First-principles data

α-cristobalite SiO2(101) with 2.4 OSiMe3 and 2.4 OH per nm², Si atom (bonded to 2 F, and to O of the surface) of intact adsorbed SiF2, coverage 0.61 per nm² | r2SCAN ΔSCF on r2SCAN+rVV10 geometries (remark: its lab check passed, but had no case like this; one of several forms of this termination; at best metastable, as a reacted form is lower) | binding energy Eb of the silicon 2p3/2 level with respect to the vacuum level of the surface without adsorbates (calibrated to one measured line) 107.48 eV | Si 2p3/2 CLS relative to the substrate component -0.37 eV | Si 2p3/2 core-level shift excluding final-state screening, relative to the same line of the substrate -0.64 eV | core-hole screening contribution to the Si 2p3/2 BE shift relative to the substrate signal 0.27 eV
a W vacancy near the interface of amorphous HfO2 on monolayer WSe2, 3.2 Å into the monolayer WSe2 from interface 2, at a site bonded to 6 Se, Fermi level at the VBM of monolayer WSe2, against bcc W | HISS (remark: one site in one model; the carrier is trapped on other atoms nearby; not converged with the cell's size; a hybrid's energy for a metal is a doubtful reference; not checked against measurements) | ΔEf, charge state -3 7.84 eV | ΔEf, charge state -4 9.32 eV
tetragonal SrTiO3 (space group I4/mcm), Ni on Ti's site, charge -1, spin 1/2, about C1 symmetry, nucleus: O with 1 Ti at 1.91 Å, 1 Ni at 1.94 Å and 4 Sr at 2.66 to 2.79 Å, 1.94 Å from the atom with the most spin | HSE06 hybrid DFT (remark: some of the distortion may be the host's own) | ¹⁷O isotropic hyperfine coupling constant -12.5 MHz | anisotropic part b of the ¹⁷O hyperfine interaction (A∥ = a_iso + 2b) 1.18 MHz | nuclear quadrupole coupling constant of ¹⁷O -4.79 MHz | nuclear quadrupole coupling asymmetry η 0.05 | Voronoi atomic spin population ρ -0.015 electrons | PAW-sphere s spin population of the atom 0.001 electrons
anatase TiO2 (I41/amd) with F on 1.56% of the O sites (9.1×10²⁰ cm⁻³), periodic array of neutral dopants, at the undoped r2SCAN lattice | r2SCAN meta-GGA (remark: not checked against measurements) | shift of the Fermi level relative to the conduction band edge due to spin-orbit coupling (rigid-band undoped host, same electron count) 0.000 eV
H2O2-mediated oxidation of the silicon model compound Si(SiH3)2(OH)–H at the Si–H bond in aqueous solution, 3 further explicit waters, etchant at 1 mol/L, multistep oxidation | ωB97M-V/SMD//B3LYP-D4 (remark: this method missed its lab check; the change with temperature is unreliable) | log10 k (Eyring, per bond, k in s⁻¹, 80 °C, 1 M etchant) -7.6
P* on Co/Si-terminated CoSi2(110), 1.2 P atoms/nm², most stable site | RPBE on rescaled rev-vdW-DF2 geometries (remark: the same calculation in rev-vdW-DF2 missed its lab check on pure metals) | adsorption energy of P relative to gas-phase PH3 − 3/2 H2 (negative = exothermic) -0.68 eV
Ga-Zn-O in the amorphous phase (Ga:Zn at. ratio 1:1), O atom (bonded to 1 Ga and 2 Zn; to 2 Ga and 2 Zn without the defect; 2.98 Å from the defect) at an O vacancy holding two H (charge +2; as one H on metal and a hydroxyl; the missing O was bonded to 2 Ga and 1 Zn; nearest metals Ga at 1.9 Å, Ga at 1.9 Å, Ga at 3.5 Å, Zn at 3.8 Å and Ga at 3.8 Å) | LAK on r2SCAN geometries (remark: such values missed their lab check; a learned potential made the glass; includes a lasting rearrangement of the glass) | ¹⁷O C_Q -4.23 MHz
vanadium aluminium carbide (V2AlC) (space group #194), Hf diffusion by exchange with a vacancy, on Al's site, paired with a vacancy of Al | PBEsol on r2SCAN geometries (remark: not checked against measurements) | solute–vacancy binding enthalpy at 0 K (positive when the pair is bound) 0.02 eV